Simulation summary

orthorhombic O₂₇Pt₈Y₈ (space group Pmm2) | r2SCAN meta-GGA | shear modulus 96 GPa | Young modulus 248 GPa
trigonal C₄N₅Nb₅Sc₄ (space group P3̄m1) | r2SCAN meta-GGA | shear modulus 189 GPa | Young modulus 458 GPa
monoclinic CuGdLaO₆Ti (space group P2₁/m) | r²SCAN+U | shear modulus 72 GPa | Young modulus 187 GPa
Cu (space group Fm-3m) | r2SCAN meta-GGA | shear modulus 58 GPa | Young modulus 154 GPa [experiment: shear modulus = 46 GPa (99.90% pure), Young's modulus = 130 GPa (soft)]
CaNiGe2 (space group Cmcm) | r2SCAN meta-GGA | shear modulus 43 GPa | Young modulus 110 GPa
ThZrRu2 (space group Fm-3m) | DFT (PBEsol) | shear modulus 26 GPa | Young modulus 74 GPa
Y3In3Sb2O14 (space group C2/m) | r2SCAN meta-GGA | shear modulus 91 GPa | Young modulus 233 GPa
hexagonal Ba₃Ge₄Zn₂ (space group P6̄2m) | r2SCAN meta-GGA | shear modulus 36 GPa | Young modulus 86 GPa
rhombohedral Ge₂La₂Te (space group R3̄m) | r²SCAN+rVV10 | shear modulus 25 GPa | Young modulus 67 GPa
cubic Al₃Cu₁₂MgS₁₆ (space group I4̄3m) | r2SCAN meta-GGA | shear modulus 23 GPa | Young modulus 63 GPa
tetragonal Al₂As₄HgSi (space group I4̄2m) | r²SCAN+rVV10 | shear modulus 40 GPa | Young modulus 102 GPa
Cs2CdTiMo4O16 (space group P-1) | r2SCAN meta-GGA | shear modulus 13 GPa | Young modulus 28 GPa